We ran ωB97M-V/SMD//B3LYP-D4 on the first intermediate in the aqueous cleavage of the P-O bond of PO(OH)2-OPO(OH)2 (a cluster model of phosphosilicate glass) by HF with H3O⁺ (3 further explicit waters, etchant at 1 mol/L, its parts already together, associative path; at this point: adduct) and found that its WBI of the P–O bond to the leaving group is 0.40.